Simulation summary

Al₃Zn₂Ba (space group P6/mmm) by r2SCAN → ⟨V_Bader⟩(Ba) 25.8 Å3, ⟨V_Bader⟩(Zn) 21.0 Å3, ⟨V_Bader⟩(Al) 18.9 Å3
Ga₂CuPd₂Mg (space group P3̄m1) by r2SCAN → ⟨V_Bader⟩(Mg) 5.3 Å3, ⟨V_Bader⟩(Pd) 20.1 Å3, ⟨V_Bader⟩(Cu) 14.0 Å3, ⟨V_Bader⟩(Ga) 13.9 Å3
Cs2ZnI2Br2 (space group Ama2) by r2SCAN+rVV10 → ⟨V_Bader⟩(Cs) 40.2 Å3, ⟨V_Bader⟩(Zn) 14.6 Å3, ⟨V_Bader⟩(I) 56.4 Å3, ⟨V_Bader⟩(Br) 40.9 Å3
Ba₆PN₂ (space group C2/m) by r2SCAN+rVV10 → ⟨V_Bader⟩(Ba) 45.3 Å3, ⟨V_Bader⟩(P) 39.7 Å3, ⟨V_Bader⟩(N) 21.2 Å3